CdPb4STe4 (R-3m)
functional: HSE06
volume: 31.5 Å³/atom

rubidium sodium hydride RbNa2H3 (Immm), uniaxially strained by -0.75% along [001]
functional: LDA
volume: 16.6 Å³/atom

CsHF (C2/m), uniaxially strained by +0.75% along [100]
functional: LDA
remark: doubtful: it relaxed to a cell whose proportions differ from the given one's by over 8%
volume: 20.2 Å³/atom

CdAg2SiSeTe3 (Cm)
functional: r2SCAN+rVV10+SOC
volume: 29.4 Å³/atom

Ag-Cu-Zn compound Ag2CuZn (C2/m)
functional: r²SCAN
volume: 15.1 Å³/atom

MgLi2GeSe4 (I-4)
functional: HSE06
volume: 24.4 Å³/atom

Al2Ga4Sb3P3 (P3m1)
functional: PET-OMAD-S (machine-learned potential)
volume: 24.3 Å³/atom

strontium calcium selenide Sr2CaSe3 (P-3m1)
functional: SOGGA
volume: 28.1 Å³/atom

Ga4CO4 (Cmc2_1)
functional: SevenNet-0+D3(BJ) (machine-learned potential)
volume: 13.9 Å³/atom

NaGeCl3 (R3c), +1.5% biaxial strain in the (0001) plane
functional: GGA-PBEsol
volume: 27.6 Å³/atom

Hf-Mo-Ga compound HfMoGa (P4/nmm)
functional: r2SCAN+D3(BJ)
volume: 17.1 Å³/atom

AlLiS2O8 (C2/m)
functional: MS-PBEl
remark: doubtful: it relaxed to a cell whose proportions differ from the given one's by over 8%
volume: 12.0 Å³/atom